Simulation summary

| Compound | Symmetry | Case | Theory | Remark | Result | measured |
|---|---|---|---|---|---|---|
| CdSiF6(01-12) slab | #148 | - | DFT-r2SCAN | - | E_surf 0.40 J/m2 | - |
| Ag3NbTe4 | #215 | neutral missing silver atom, Ag-rich | r²SCAN+rVV10 | - | formation energy 0.82 eV | - |
| stannite-type copper zinc silicon selenide | - | - | DD-r²SCANH with spin-orbit coupling | - | calculated Eg 1.56 eV | Cu2ZnSiSe4 (orthorhombic, wurtzite-derived, Pmn21): band gap = 2.2 eV |
| Mn16O31N | #42 | - | r²SCAN+U | - | total magnetic moment per atom 0.10 μB per atom | - |
| K2Y2Bi2S | #139 | - | r²SCAN+rVV10 | - | calculated density 4.78 g/cm³; E_hull (compound itself excluded from the hull) 30 meV/atom; cohesive energy per atom 3.90 eV/atom; DOS at the Fermi level 0.18 per eV per atom | - |
| Y2Au3Cd3 | #160 | neutral missing cadmium atom | DFT-r2SCAN | - | ΔM_tot per vacancy 0.00 μ_B | - |
| diamond-cubic germanium | #227 | - | r²SCAN+rVV10 | - | calculated density 5.34 g/cm³; E_hull (compound itself excluded from the hull) -1 meV/atom; cohesive energy per atom 4.06 eV/atom | density = 5.323 g/cm³ (at STP), cohesive energy = 3.85 eV per atom (diamond, 0 K) |
| Sc5O2 | #12 | - | r²SCAN+rVV10 | - | calculated density 3.61 g/cm³; E_hull (compound itself excluded from the hull) 59 meV/atom; cohesive energy per atom 5.64 eV/atom; DOS at the Fermi level 0.59 per eV per atom | - |
| aluminum monosulfide | #160 | - | DFT-r2SCAN | - | calculated density 2.16 g/cm³; E_hull (compound itself excluded from the hull) 18 meV/atom; cohesive energy per atom 4.29 eV/atom | - |
| chalcopyrite MgSiAs2 | I-42d | - | a search for surface states (r²SCAN+rVV10) | may differ on a face or cut of like energy | semilocal-DFT surface bandgap 1.06 eV | - |
| HgCd3Te4(110) slab | #121 | - | r²SCAN+rVV10 | - | depth of the conduction band minimum below the vacuum level in semilocal DFT 4.65 eV; IE (semilocal DFT) 5.39 eV | - |
| rhombohedral BiAlO3(0001) slab | - | - | r²SCAN+rVV10 | - | E_surf 1.49 J/m2 | - |